Simulation summary

Crystal, Space group, System, Method, Remark, Result
scandium(III) nitride, Fm-3m, "in tension along [111], other stresses relaxed", r²SCAN, -, frequency of the softest non-translational phonon mode in a small supercell under 7.5% tensile strain (negative values denote imaginary modes) 2.03 THz
germanium(II) telluride, R3m, "polar rhombohedral structure, in compression along [10-10], other stresses relaxed", r²SCAN, past the first instability in r2SCAN, "minimum phonon frequency over q-points commensurate with a small supercell at a compressive strain of 10% (excluding acoustic modes at Γ, imaginary given as negative) -0.96 THz; minimum phonon frequency over q-points commensurate with a small supercell at a compressive strain of 16% (excluding acoustic modes at Γ, imaginary given as negative) -1.34 THz; minimum phonon frequency over q-points commensurate with a small supercell at a compressive strain of 21% (excluding acoustic modes at Γ, imaginary given as negative) -1.59 THz"
scandium trialuminide, Pm-3m, "L12 structure, under a constant hydrostatic pressure of 4 GPa, in tension along [111], other stresses relaxed, stress and strain counted from the hydrostatic state", r²SCAN, -, frequency of the softest non-translational phonon mode in a small supercell under 10% tensile strain (negative values denote imaginary modes) 3.71 THz; frequency of the softest non-translational phonon mode in a small supercell under 15% tensile strain (negative values denote imaginary modes) 1.88 THz
zirconium disulphide, P-3m1, "1T polytype, in shear on (0001) along [2-1-10], other stresses relaxed", r2SCAN+rVV10, "the indices depend on the axes' setting, which may be turned 180° about c from the usual one", "lowest phonon frequency at 7% shear strain (small-supercell wavevectors, translational modes excluded, negative if imaginary) 1.69 THz"